DFT (r2SCAN) predicts that PdCu3Au4 [P4/mmm] has a plasma frequency of 6.95 eV, a vF,rms of 9.74 ×10⁵ m/s, a resistivity–mean free path product (ρλ) of 10.6 ×10⁻¹⁶ Ω m², a min. plasma freq. of 6.68 eV, a highest plasma frequency ωp in any direction of 7.45 eV and a resistivity scaling figure of merit ρλ for the best axis of 10.5 ×10⁻¹⁶ Ω m².
DFT (r2SCAN) predicts that ZnGa8Al2 [P4/mmm] has a plasma frequency of 8.77 eV, a vF,rms of 12.1 ×10⁵ m/s, a resistivity–mean free path product (ρλ) of 8.21 ×10⁻¹⁶ Ω m², a min. plasma freq. of 7.90 eV, a highest plasma frequency ωp in any direction of 9.17 eV and a resistivity scaling figure of merit ρλ for the best axis of 7.61 ×10⁻¹⁶ Ω m².
DFT (r2SCAN) predicts that Pd2IrSe2 [Ibam] has a plasma frequency of 3.22 eV, a vF,rms of 4.46 ×10⁵ m/s, a resistivity–mean free path product (ρλ) of 22.4 ×10⁻¹⁶ Ω m², a min. plasma freq. of 3.17 eV, a highest plasma frequency ωp in any direction of 3.29 eV and a resistivity scaling figure of merit ρλ for the best axis of 20.0 ×10⁻¹⁶ Ω m².
DFT (r2SCAN) predicts that Y2Co3ZnGe4 [P-4m2] has a plasma frequency of 2.53 eV, a vF,rms of 2.73 ×10⁵ m/s, a resistivity–mean free path product (ρλ) of 23.5 ×10⁻¹⁶ Ω m², a min. plasma freq. of 1.50 eV, a highest plasma frequency ωp in any direction of 2.92 eV and a resistivity scaling figure of merit ρλ for the best axis of 18.5 ×10⁻¹⁶ Ω m².
DFT (r2SCAN) predicts that Y2IrAuGa4 [Amm2] has a plasma frequency of 3.90 eV, a vF,rms of 5.52 ×10⁵ m/s, a resistivity–mean free path product (ρλ) of 19.0 ×10⁻¹⁶ Ω m², a min. plasma freq. of 3.03 eV, a highest plasma frequency ωp in any direction of 4.81 eV and a resistivity scaling figure of merit ρλ for the best axis of 12.8 ×10⁻¹⁶ Ω m².
DFT (r2SCAN) predicts that V2CuAl [I4/mmm] has a plasma frequency of 3.69 eV, a vF,rms of 3.72 ×10⁵ m/s, a resistivity–mean free path product (ρλ) of 14.2 ×10⁻¹⁶ Ω m², a min. plasma freq. of 3.37 eV, a highest plasma frequency ωp in any direction of 3.84 eV and a resistivity scaling figure of merit ρλ for the best axis of 14.0 ×10⁻¹⁶ Ω m².
DFT (r2SCAN) gives Sc2NiIn2Sn4 [Cmmm] a plasma frequency of 4.63 eV, a vF,rms of 6.36 ×10⁵ m/s, a resistivity–mean free path product (ρλ) of 16.0 ×10⁻¹⁶ Ω m², a min. plasma freq. of 3.17 eV, a highest plasma frequency ωp in any direction of 5.87 eV and a resistivity scaling figure of merit ρλ for the best axis of 10.4 ×10⁻¹⁶ Ω m².
DFT (r2SCAN) gives Ca4Ga2Sn5 [P2/m] a plasma frequency of 3.31 eV, a vF,rms of 6.63 ×10⁵ m/s, a resistivity–mean free path product (ρλ) of 31.2 ×10⁻¹⁶ Ω m², a min. plasma freq. of 3.01 eV, a highest plasma frequency ωp in any direction of 3.64 eV and a resistivity scaling figure of merit ρλ for the best axis of 27.9 ×10⁻¹⁶ Ω m².
DFT (r2SCAN) gives Ca2Ni3PtSi4 [P-4m2] a plasma frequency of 4.58 eV, a vF,rms of 5.22 ×10⁵ m/s, a resistivity–mean free path product (ρλ) of 12.5 ×10⁻¹⁶ Ω m², a min. plasma freq. of 2.36 eV, a highest plasma frequency ωp in any direction of 5.35 eV and a resistivity scaling figure of merit ρλ for the best axis of 9.09 ×10⁻¹⁶ Ω m².
DFT (r2SCAN) gives Au2ZrGa [Fm-3m] a plasma frequency of 5.68 eV, a vF,rms of 8.66 ×10⁵ m/s and a resistivity–mean free path product (ρλ) of 13.3 ×10⁻¹⁶ Ω m².
DFT (r2SCAN) gives Ag5Ga4 [Immm] a plasma frequency of 6.79 eV, a vF,rms of 10.3 ×10⁵ m/s, a resistivity–mean free path product (ρλ) of 11.5 ×10⁻¹⁶ Ω m², a min. plasma freq. of 5.88 eV, a highest plasma frequency ωp in any direction of 7.86 eV and a resistivity scaling figure of merit ρλ for the best axis of 8.64 ×10⁻¹⁶ Ω m².
DFT (r2SCAN) gives Th3SnC [Cmcm] a plasma frequency of 3.02 eV, a vF,rms of 3.57 ×10⁵ m/s, a resistivity–mean free path product (ρλ) of 20.6 ×10⁻¹⁶ Ω m², a min. plasma freq. of 2.11 eV, a highest plasma frequency ωp in any direction of 4.01 eV and a resistivity scaling figure of merit ρλ for the best axis of 12.7 ×10⁻¹⁶ Ω m².